PBEsol gives trigonal LiHf2N3 [P-3m1] an elastic shear modulus of 92 GPa and an elastic modulus of 228 GPa.
r2SCAN predicts that orthorhombic Cs8(N3)7(OH) [Pmm2] has a volume of 22.2 Å^3/atom.